nickel zirconium tin sulfide NiZrSnS3 in Cmcm by r2SCAN+rVV10 => E_f -1.05 eV/atom